First-principles data

PBEsol+U gives O6Pb2SnTi [Fm-3m] (biaxial ε_∥ = -1.5%, (001) plane) a hole mass (harmonic mean over directions) of 0.484 m_e, an energy relative to the unstrained cell of 6.117 meV/atom and a mean in-plane stress, positive in tension of -5.257 GPa. PET-OMat-S (machine-learned potential) predicts that MoTi [C2/m] (under uniaxial strain of +2.25% in the [001] direction) has a volume of 16 Å³ per atom. vdW-DF-C09 gives AuAg7InBi [Pm] a density of states within about 0.2 eV of the Fermi level of 0.280 states/eV per atom. rev-vdW-DF2 predicts that C2HgTl2 [P-3m1] has a volume of 19 Å³ per atom. PBE+D3(BJ) gives HfI8Ti [P2] a shortest distance from Ti to its first shell of neighbours of 2.579 Å and a longest distance from Ti to its first shell of neighbours of 2.950 Å. LDA (VWN) predicts that BiBr2CuI2 [P2/m] has a calculated smallest direct gap of 0.279 eV. DFT-r2SCAN gives stishovite (SiO2) [P42/mnm] (remark: doubtful: it includes the strain energy of another functional's geometry) an energy of formation of -2.9 eV per atom. As measured, it has a formation enthalpy of -874.4 kJ/mol (stishovite, 298 K). DFT-r2SCAN predicts that InN4Sc3 [Cmmm] has a mean electron mass of 0.34 electron masses. r2SCAN+rVV10 predicts that NbO5Ta [Cmmm] has a volume of 19 Å³ per atom. DFT-PBEsol gives PbSSe2Sn2 [P-3m1] (biaxial ε_∥ = -2.4%, (11-20) plane) an energy relative to the unstrained cell of 10.87 meV/atom and a mean in-plane stress, positive in tension of -2.787 GPa. HSEsol gives GeNiSe2 [P4mm] a calculated band gap of 0.0 eV. PBE+D3(BJ) predicts that orthorhombic HgO (under +2.25% shear between [001] and [100]) (remark: without LO-TO splitting) has a top optical phonon of 559 cm⁻¹. HSEsol gives AlBi2O6Ru [P4/mmm] (external pressure of 8 GPa) a calculated band gap of 0.0 eV. SCAN gives N2NaNb [R-3m] a volume of 12 Å³ per atom. DFT-HSE06 predicts that HfO8Sn3 [I-42m] has a calculated smallest direct gap of 3.523 eV. DFT-PBE predicts that BeCd3Se2Te2 [P3m1] has a calculated smallest direct gap of 0.412 eV.